First-principles data

Calculations on the etch step *AlBr2 + HBr(g) → *AlBr2-Br + H (on 1 Br) (HBr splitting its H-Br bond; once the site has reacted with 2 HBr) on adsorbate-free amorphous Al2O3 (r(Al–O) 1.70, 1.78 and 1.83 Å, r(Al–Br) 2.29 Å in the initial state, 1.11 nm² cell) with r2SCAN+rVV10 (remark: one patch of a glass that a learned potential made; the product is barely a minimum; the reference surface relaxed to a lower form; the site starts with other ligands than the equation's) yield a Δμ⊥ per cell (initial surface → adsorbed products, outward positive) of -0.19 e Å. Calculations on the etch step (*Ge)(*GeF)(*Si)SiF + H(g) → (*GeF)(*Si)SiHF + *Ge• (H• breaking the Si-Ge back bond, from the Si side) on Si0.5Ge0.5(100)-(2×1), with one F on each dimer atom (at a site with one Si that starts bonded to F at 1.59, Si at 2.35, Ge at 2.39 and Ge at 2.47 Å, whose 2.39 Å bond breaks, 1.22 nm² cell) with r2SCAN+rVV10 (remark: one random arrangement of the alloy) yield a Δμ⊥ per cell (initial surface → adsorbed products, outward positive) of 0.05 e Å. Calculations on the reaction O-Si(OEt)3* + OH → O-Si(OEt)2(OCHMe)* + H2O (hydrogen abstraction by a radical; following O-H* + Si(OEt)4 → O-Si(OEt)3* + EtOH; the grafted Si is bonded to one O of the surface) on SiO2(101) (α-cristobalite, 4.9 single silanols/nm²) (1.63 nm² supercell) with r2SCAN+rVV10 yield a net change over the step in the simulation cell's out-of-plane dipole (positive outwards, initial surface to final surface, any gas-phase product removed) of 0.02 e Å. With r2SCAN+rVV10, we obtain for the etch step (*Ge)GeBr3 + HBr(g) → *GeH + GeBr4(g) (HBr breaking the last Ge-Ge back bond; once the site has reacted with 2 HBr) on Ge(100)-(2×1), with one Br on each dimer atom (1.28 nm² cell) (remark: includes the strain of a crowded layer; may include the relief of strain in an etched pit) a change in perpendicular dipole moment per cell from the starting surface to the end of the step (positive towards the vacuum, any evolved gas removed) of 0.01 e Å. Calculations on the reaction Sb2(g) → Sb2* (adsorption of a growth species) on clean InP(001)-2×4 with mixed dimers (2.77 nm² supercell) with r2SCAN+rVV10 (remark: a bond of the slab itself opens) yield a change in the cell's outward dipole (with the molecule adsorbed, from the slab before adsorption) of -0.31 e Å. With r2SCAN+rVV10, we obtain for the etch step (*Ge)2(*GeF)SiF + F2(g) → (*Ge)(*GeF)SiF2 + *GeF (F2 breaking the Si-Ge back bond; Ge in place of three of the site's Si neighbours) on (2×1) Si(100) with one fluorine atom chemisorbed on each atom of the surface dimers (1.18 nm² surface cell) a change in perpendicular dipole moment per cell from the starting surface to the end of the step (positive towards the vacuum, any evolved gas removed) of -0.12 e Å. With r2SCAN+rVV10, we obtain for the etch step *Ga + *OH + HCl(g) + H2O(g) → *Ga-Cl + H2O(g) + H2O(g) (HCl turning OH into H2O, with H2O as the proton's relay) on hydroxylated β-Ga2O3(010) with 5.8 terminal and 5.8 bridging OH per nm² (1.37 nm² surface cell) a change in perpendicular dipole moment per cell from the starting surface to the end of the step (positive towards the vacuum, any evolved gas removed) of -0.27 e Å. Calculations on the etch step (*N)2(*NH)Hf(NH2) + HCl(g) → (*N)2(*NH)HfCl + NH3(g) (HCl replacing NH2; Hf in place of the reacting Si atom; the site also has a dative bond to *NH) on β-phase Si3N4 (0001) surface functionalized with NH2 at 6.0 groups/nm² and NH at 6.0 groups/nm² (1.50 nm² surface cell) with r2SCAN+rVV10 (remark: the saddle covers only a later part of the step; the saddle may be that of another motion) yield an out-of-plane dipole change per cell at the transition state (relative to the surface before reaction, positive outwards) of -0.29 e Å. Calculations on the etch step *InF4 + *O + HF(g) + H2O(g) → *InF4-F + *O-H + H2O(g) (HF splitting its H-F bond over InF4 and O, with H2O as the proton's relay) on bixbyite In2O3(111) fluorinated to 10.1 F nm⁻² (1.78 nm² surface cell) with r2SCAN+rVV10 (remark: other bonds change too; the surface has many forms, and lower ones may exist) yield an out-of-plane dipole change per cell at the transition state (relative to the surface before reaction, positive outwards) of -0.13 e Å. With r2SCAN+rVV10, we obtain for a neutral Sb atom on N's site in clean AlN(11-20) (1.07 nm² cell) (remark: includes a rearrangement of the surface) a change in the cell's outward dipole (with Sb in the top atomic layer, from the slab with Sb in the fifth atomic layer) of -0.16 e Å, a change in the cell's outward dipole (with Sb in the second atomic layer, from the slab with Sb in the fifth atomic layer) of 0.03 e Å, a change in the cell's outward dipole (with Sb in the third atomic layer, from the slab with Sb in the fifth atomic layer) of -0.09 e Å and a change in the cell's outward dipole (with Sb in the fourth atomic layer, from the slab with Sb in the fifth atomic layer) of 0.02 e Å.